According to r2SCAN+D3(BJ), triclinic C20H20F6O4PS12 (space group P-1) has a longest distance from P to its first shell of neighbours of 1.624 Å.
According to r2SCAN+rVV10, triclinic C10H22MnN4O16P4 (space group P-1) (at 2.5 GPa) has a longest distance from P to its first shell of neighbours of 1.574 Å and a change in volume of -7.740 %.